Calculated properties

V_O + NH near the interface of a-SiO2 on a-InGaZnO4 (model no. 2) (0.5 Å into the a-InGaZnO4 from interface 1) was studied in HSE06 (remark: one site in one model), where its net spin moment (charge state +1) equals 1 μB and its largest Hirshfeld spin of one atom, on N (charge state +1) equals 0.75 μB.

Within RPBE//r2SCAN+rVV10, the reaction Me* → CH2* + H* (ligand's decomposition on a metal; following CH4 → Me* + H) on pristine Ir(111) surface (slab model with a 1.02 nm² lateral cell) (remark: not checked against measurements) is found to have a reaction energy of 0.19 eV.

Within r2SCAN + a Boltzmann size-effect model, B3 V2 (space group No. 63) ((010) surface orientation, in-plane transport direction orthogonal to [001], no grain boundaries, purely diffuse surface scattering) (remark: not checked against measurements; its bulk resistivity comes from a calculation that missed its lab check) is found to have a square-wire resistivity at 295 K (5 nm wide) of 35.8 μΩ cm, a square-wire resistivity at 295 K (10 nm wide) of 24.0 μΩ cm and a square-wire resistivity at 295 K (20 nm wide) of 18.1 μΩ cm.

Within CCSD(T)//ωB97X-D3(BJ), the gas-phase dissociative ionization e⁻ + InH2(OEt) → InH(OEt)⁺ + H + 2 e⁻ (remark: not checked against measurements) is found to have a thermochemical threshold energy at 0 K of 9.75 eV.

Within ωB97X-D3(BJ), the ligand-exchange pathway from HfF4 + AlCl3 to HfClF3 + AlCl2F in the gas phase is found to have a reaction entropy at 298 K and 1 bar of 20.1 J/(mol K) and a zero-point contribution to the reaction enthalpy of 0.5 kJ/mol.

Within r2SCAN-D4/SMD//B3LYP-D4, the aqueous cleavage of the Si-Cl bond of Si(OH)3-Cl by water (helped by HF) (3 further explicit waters, etchant at 1 mol/L, an alternative to the lowest path found, associative path) (remark: this method missed its lab check) is found to have a Gibbs energy barrier at 25 °C (largest rise from the reactants or any minimum reached first) of 43.9 kJ/mol.

An ordered monolayer of the phosphonic acid C8H19O3P (R-PO(OH)2 → RPO3H* + ½ H2, R = octyl) on bare Cu(100) (5.26 molecules per nm², 2 per cell) was studied in optB88-vdW on rev-vdW-DF2 geometries (remark: not checked against measurements; a proton has passed between the heads, so the equation gives their average form), where its reaction energy per molecule (from the uncoated surface and the gas, negative if favourable) equals -2.70 eV.

Within r2SCAN+rVV10, w-CdS with a 180° domain wall on (31-40) (IDB*-type boundary kinked every 3½ cells, advancing by displacement of its kinks) is found to have a mean bond length of Cd (inside a domain) of 2.534 Å, a mean bond length of Cd (at the wall) of 2.534 Å and a mean bond length of Cd (at the moving wall's transition state) of 2.531 Å.

Within PBEsol on HSE06 geometries, a P_Si-H_i pair in zinc-blende Si0.5Ge0.5 (an ordered alloy, charge +1, spin 1/2, about C3v symmetry, nucleus: Si with 4 Ge at 2.36 to 2.40 Å, 2.36 Å from the atom with the most spin, mean of 3 alike) (remark: this charge is never the stable one) is found to have a net spin on the atom (in its Voronoi cell) of 0.021 electrons.

Within r2SCAN+rVV10, a 2-atom In cluster on bare tetragonal W2N(001), of the β-Mo2N type (lowest form found, unreacted with the surface) (remark: this method missed its lab check; the slab's magnetism may be an artefact; the surface is metastable, as it has a lower form) is found to have a binding energy per atom against isolated adatoms (positive if bound) of -0.11 eV, an energy to detach one atom as an isolated adatom of -0.22 eV and a binding energy per atom against free atoms (positive if bound) of 3.40 eV.

Interstitial Pt in wurtzite AlN (space group P63mc) (with the pure elements as reservoirs) was studied in rev-vdW-DF2 with HSE06 band edges (remark: a lower state may be missing; not checked against measurements), where its formation energy with Fermi level in mid gap equals 7.70 eV and its most stable charge with Fermi level in mid gap equals 0.00 e.

gas-phase silyl group transfer between GaF3 and SiH2Cl2 producing Ga(SiHCl2)F2 and HF was studied in ωB97X-D3(BJ), where its Ga-Si distance (new bond in the first product) equals 2.37 Å, its Ga-Si Mayer bond order (new bond in the first product) equals 0.89, its Hirshfeld charge on the Ga in the first product equals 0.57 e, its H-F distance (new bond in the second product) equals 0.93 Å and its H-F Mayer bond order (new bond in the second product) equals 0.97.